Sc4PtCu2Al(11-20) (R-3m), 11.5 Å slab by SG4 => DOS near EF (about ±0.2 eV) 0.829 states/eV per atom